Computed values

optB88-vdW gives TaMoSiC3 (space group P3m1, trigonal) (remark: without LO-TO splitting) a highest phonon wavenumber at q = 0 (without LO–TO splitting) of 705 cm⁻¹.

optB86b-vdW gives Cd2Be2S3Se (space group Amm2, orthorhombic) (external pressure of 7.5 GPa) a cell volume per atom of 18.4 Å³/atom.

HLE17 predicts that SrMgTi2N4 (space group P4mm, tetragonal) has a hole effective mass (harmonic mean over directions) of 0.521 m_0.

r²SCAN+rVV10 gives Fr2Mn2Br5Cl (space group Amm2, orthorhombic) (remark: not the ground state) an enthalpy of formation of -1.83 eV/atom.

GAM gives LaInOTe2 (space group Aem2, orthorhombic) a theoretical energy band gap of 0.28 eV.

HISS gives RhCoPd2As2 (space group P-4m2, tetragonal) a theoretical energy band gap of 0.00 eV.

PBEsol gives Pt3Au2 (space group P-3m1, trigonal) ((11-20) plane strained biaxially by +2%) a theoretical energy band gap of 0.00 eV.

optB88-vdW gives MnPd5 (space group Cmmm, orthorhombic) a net spin moment of 0.80 μB per atom.

PET-MAD-S 1.6 (machine-learned potential) predicts that LaZr2Ir2 (space group I4/mmm) has a min. optical phonon freq. at Γ (imag. as negative) of 58.55 cm⁻¹.

PET-MAD-S 1.6 (machine-learned potential) predicts that CsHgBrICl (space group P21/m) has an enthalpy of formation of -1.28 eV/atom.

PBEsol+DMFT gives NbMoSeTe3 (space group P3m1, trigonal) ((0001) plane strained biaxially by -3%) a largest paramagnetic-state d-shell local moment at long times of 0.278 μ_B, a maximum instantaneous local moment of a d shell of 1.773 μ_B and a quasiparticle mass enhancement of 1.154.

vdW-DF3-opt2 predicts that BaSr2ZnSi2O8 (space group P-3m1, trigonal) has a c33 of 259.3 GPa, a c44 of 44.50 GPa, a Poisson's ratio (Voigt–Reuss–Hill average) of 0.291, a speed of sound (longitudinal, polycrystalline) of 5.992 km/s, a polycrystalline transverse sound velocity of 3.251 km/s and a Debye temperature from elastic constants of 456.4 K.

r²SCAN+rVV10 gives Zr6CSb (space group R-3, rhombohedral) an average DOS within approximately ±0.2 eV of the Fermi level of 0.528 states/eV per atom.

WC predicts that CsAlSi (space group P-6m2) has a c44 of 11.96 GPa, a Poisson's ratio (Voigt–Reuss–Hill average) of 0.231, a speed of sound (longitudinal, polycrystalline) of 4.299 km/s, a polycrystalline transverse sound velocity of 2.542 km/s and a Debye temperature from elastic constants of 264.9 K.

PBEsol predicts that GePb2Te3 (space group P-3m1, trigonal) has a theoretical direct gap Eg,dir of 0.545 eV.

r²SCAN+D3(BJ) gives InS (indium monosulfide) (space group R-3m, rhombohedral) an enthalpy of formation of -0.74 eV/atom. In experiments on InS (Pnnm), the formation enthalpy is -138.1 kJ/mol (298.15 K).

r²SCAN+D3(BJ) gives MgAgCl3 (space group R-3) a min. optical phonon freq. at Γ (imag. as negative) of 39.60 cm⁻¹, an ε∞ (isotropic average) of 3.296, a direction-averaged n(0) of 1.815 and an extraordinary minus ordinary refractive index of -0.012.

r²SCAN gives NbWSiC3 (space group P3m1, trigonal) ((10-10) plane strained biaxially by +1.6%) a unit cell dimension c of 8.606 Å, a calculated density of 7.447 g/cm^3, an average nearest-neighbor distance of 1.987 Å, a distance from niobium to the closest atom in its first coordination shell of 2.058 Å, a longest center-to-vertex distance in the Nb coordination polyhedron of 2.123 Å and a lattice strain Δd/d0 of the (10-10) planes of -1.083 %.

TASK gives InB3Sb4 (space group P-4m2, tetragonal) an average DOS within approximately ±0.2 eV of the Fermi level of 0.035 states/eV per atom.

r²SCAN+D3(BJ) predicts that ZrNBr (zirconium nitride bromide) (space group Pmmn, orthorhombic) (remark: without LO-TO splitting) has a highest phonon wavenumber at q = 0 (without LO–TO splitting) of 658 cm⁻¹.

AM05 gives PbZn2SeTe2 (space group Cm, monoclinic) (cell parameters taken from PbCd2SeTe2) a theoretical energy band gap of 1.03 eV.

PET-MAD-S 1.6 (machine-learned potential) gives Ca2SbF (space group Pmmn) an enthalpy of formation of -2.29 eV/atom.

PBEsol predicts that LaGa4 (space group I4/mmm, tetragonal) (remark: without LO-TO splitting) has a highest phonon wavenumber at q = 0 (without LO–TO splitting) of 237 cm⁻¹.

WC gives In2AlP2N (space group P3m1, trigonal) (remark: doubtful: it includes the strain energy of another functional's geometry) an enthalpy of formation of -0.08 eV/atom.

r²SCAN predicts that ordered Si0.5Sn0.25Ge0.25 (space group Cc, monoclinic) (ε_[001] = +1%, uniaxial) has an E(ε) − E(0) of 0.968 meV atom⁻¹ and a tension-positive uniaxial stress of 1.293 GPa.

PBEsol predicts that ZnO (zinc oxide) (space group I4/m, tetragonal) has a calculated density of 4.824 g/cm^3, an average nearest-neighbor distance of 1.896 Å, a lattice parameter along the a axis of 8.199 Å, a unit cell dimension c of 3.334 Å and an average Zn-site bond length (4 nearest neighbors) of 1.977 Å. As measured, ZnO (zincite, P63mc) has a density of 5.675 g/cm³ (298 K, theoretical, from X-ray diffraction).

HSE06 predicts that AlNbO4 (aluminum niobate) (space group Cmmm, orthorhombic) has an average electron effective mass of 0.89 m_0.

MACE-MPA-0 (machine-learned potential) predicts that In4BiSb3 (space group I4mm, tetragonal) (external pressure of 2 GPa) has a min. optical phonon freq. at Γ (imag. as negative) of 31.14 cm⁻¹.

r²SCAN+SOC predicts that Ca2Pd2Si (space group Immm) (remark: doubtful) has an average DOS within approximately ±0.2 eV of the Fermi level of 0.454 states/eV per atom.

r²SCAN+SOC gives AgTlGeCl6 (space group P312, trigonal) a cell volume per atom of 28.9 Å³/atom.

LDA predicts that ordered Hg0.75Zn0.25Se (space group I-42m, tetragonal) has an enthalpy of formation of -0.30 eV/atom.

r²SCAN predicts that TlGa4AlP6 (space group P3m1, trigonal) has a hole effective mass (harmonic mean over directions) of 0.300 m_0.